Simulation summary

HSE06 (relaxed in HSE06) predicts that O_i in amorphous InGaZnO4 generated with a cooling rate of 270 K/ps (site where it relaxes to a peroxide ion at charge 0, O bonded to In (2.15 Å), In (2.21 Å), Zn (2.36 Å) and its partner O to Zn (1.99 Å), Zn (2.12 Å)) (remark: a learned potential made the glass; not checked against measurements, and a related check on crystals missed; the RPA puts such levels lower in energy; one site in one model) has a charge-state transition level (0/-2) under the CBM of 0.92 eV.

dielectric-dependent range-separated hybrid r2SCAN gives substitutional point defect Zr_B in an unsupported h-BN monolayer (remark: the conduction band edge is a weakly bound state; such values missed their lab check) a donor ionization energy (+1/0) of 4.53 eV.